Calculated properties

compound & symmetry & theory & remark & ΔH_f [eV/atom] \\
\hline
VFeCoGa & F4̄3m & SevenNet-l3i5 (machine-learned potential) & - & -0.31 \\
PtSn₂S₃Se₃ & P3m1 & HSE & doubtful: it includes the strain energy of another functional's geometry & -0.39 \\
SrPbHf₂S₅O & Imm2 & GGA-PBEsol & - & -1.69 \\
NaBiSe₂ & R3m & RPA@r2SCAN & - & -0.81 \\
RbNbO₃ & R3m & r²SCAN & - & -2.70 \\
Zn₂SnSeS₃ & Cm & SG4 & - & -0.53 \\
PbSi₃Ge₄ & Pm & DFT-LDA & doubtful: it includes the strain energy of another functional's geometry & 0.13 \\
Sc₂Zr₂Au & I4/mmm & revTPSS & doubtful: it includes the strain energy of another functional's geometry & -0.29 \\
KLiTe & P-6m2 & SevenNet-0 (machine-learned potential) & - & -1.05 \\
Hf₅TiMo₂Ga₄ & Cm & r²SCAN & - & -0.44 \\
Ti2Si & P63/mmc & HSE & doubtful: it includes the strain energy of another functional's geometry & -0.69 \\
GaAl3P3Sb & Amm2 & LAK & - & -0.50 \\